Simulation summary

r2SCAN+rVV10 gives an SnS-type monolayer of SnTe (at +4% strain along the armchair axis with the other axis held, in a form with the polar displacement turned along the zigzag axis, on the polar form's lattice) (remark: not checked against measurements) an energy relative to the polar phase of 61.88 meV per 4-atom cell.
GGA-PBEsol gives single-layer SnS with the SnS structure (biaxially strained by +4%, polar distortion removed, polar-phase cell retained) (remark: not checked against measurements) an energy relative to the polar phase of 43.78 meV per 4-atom cell.